Calculated properties

Co (Fm-3m, #225), densely packed step exposing a triangular microfacet (step B) on the (111) facet, vicinal model: unreconstructed (775), single-height steps, terrace width = 13.4 Å by RPBE on rescaled PBEsol geometries (remark: the same calculation in r2SCAN+rVV10 missed its lab check) → step formation energy per period 376 meV, step formation energy per length 149.9 meV/Å